Calculated properties

formula	system	theory	remark	result
one Co atom on freestanding single-layer h-BN with an isolated N monovacancy	-	rev-vdW-DF2 on r2SCAN+rVV10 geometries	not checked against measurements; leaving the opening costs more	barrier to pass through the sheet from where it lands (from above) 3.04 eV; barrier to pass through the sheet from where it lands (from below) 3.04 eV
gas-phase reaction MgCp(OMe) → MgCp + OMe	-	a collision-limit estimate on PBE0-D3(BJ)	not checked against measurements	log10 of an upper bound on the high-pressure rate constant in s⁻¹ (200 °C) -22.3; log10 of an upper bound on the high-pressure rate constant in s⁻¹ (300 °C) -15.1; log10 of an upper bound on the high-pressure rate constant in s⁻¹ (400 °C) -10.1
gas-phase reaction WCl6 → WCl5 + Cl	-	ωB97M(2)//PBE0-D3(BJ)	spin-orbit coupling is treated only roughly	reaction enthalpy at 298 K 205.3 kJ/mol
acac* + CH3OH* → Hacac* + CH3O* on Ru(10-15)	Hacac: acetylacetone (enol), acac: acetylacetonate	r2SCAN+rVV10//rev-vdW-DF2	not checked against measurements	reaction energy (each species adsorbed separately) -0.23 eV